- polar orthorhombic (Pca21) HfO2 with Gd on 3.12% of the cation sites and F on 1.56% of the anion sites, stress-free, one quasi-random Hf31GdO63F cell, uniform polarization reversal with oxygen crossing the cation planes, through Pbcm: HSE06 on r²SCAN+rVV10 geometries (remark: not checked against measurements) polarisation switching barrier 194.3 meV per formula unit
- amorphous InGaZnO4, O vacancy (charge +1; the missing O was bonded to 2 Ga and 1 Zn; nearest metals Ga at 1.1 Å, Zn at 2.1 Å, Ga at 2.8 Å, Ga at 3.0 Å and Ga at 3.2 Å): r2SCAN (remark: not checked against measurements; a learned potential made the glass; this form is never the stable one in HSE06) square root of the second central moment of the full EPR spectrum due to In, Ga and H hyperfine interactions 178.5 mT, square root of the second central moment of the full EPR spectrum due to In, Ga and H hyperfine interactions without the nucleus contributing most 3.4 mT, effective fraction of the ~170-atom cell over which the spin is delocalised (participation ratio) 0.022
- the reaction MoO2Cl2* → MoO2Cl* + Cl* on Si-terminated tetragonal MoSi2(112) precovered with 8.1 Cl per nm², 1.24 nm² cell: rev-vdW-DF2 (remark: this method missed its lab check on clean surfaces' barriers; the layer has a lower arrangement that the search missed; the surface itself rearranges; the layer rearranges into a higher form than its reference, and a lower one may exist; may include a further rebuilding of the surface; no saddle was found on the path) apparent activation energy along the proposed path, relative to the reactant in the gas phase -0.60 eV, change in energy of the proposed path's highest point on going from the clean to the covered surface, both measured from the gas 2.18 eV
- α-cristobalite SiO2(101) with 4.9 single silanols per nm², reaction O-H* + Hf(MeCp)2Me(OMe) → O-Hf(MeCp)Me(OMe)* + MeCpH (first ligand exchange), 1.63 nm² cell: r²SCAN+rVV10 (remark: not checked against measurements) adsorption energy of the reactant before it reacts (negative values mean binding) -1.20 eV, E_rxn (separated products vs. separated reactants) -0.60 eV, reaction energy ΔE, separated reactants → separated products, at the most favorable site found -0.92 eV, E_rxn with the gaseous product still adsorbed, relative to the separated reactants -0.81 eV, E_des of the gaseous product 0.21 eV
- N(CH3)2* on Al/Ir-terminated IrAl(110): rev-vdW-DF2 (remark: this method missed its lab check) E_form (ref. CH4(g), NH3(g), H2(g)) 1.36 eV
- diamond cubic Si (Fd-3m), Au on Si's site next to B on Si's site, charge +1, C3v symmetry, local vibrational mode: the only one, 2-fold degenerate: HSE06 at r²SCAN's lattice harmonic vibrational frequency (64-site supercell, single k-point) 642 cm^-1
- O-site F dopant in amorphous InGaZnO (In/Ga/Zn = 1/3/2), at an O site with original Ga–O bond lengths of 1.85, 1.87 and 1.89 Å, EF at the CBM, referenced to ½F2 and ½O2: r2SCAN (remark: a learned potential made the glass; not checked against measurements; one site in one model; the ion has left its site, so it's more like an interstitial near a neutral vacancy) E_form, charge state -1 1.25 eV
- Si3N4 (P63/m), isostructural with β-Si3N4, uniaxial deformation normal to the (0001) plane, Poisson contraction not allowed: r2SCAN Cauchy stress at 36% tensile strain 60.6 GPa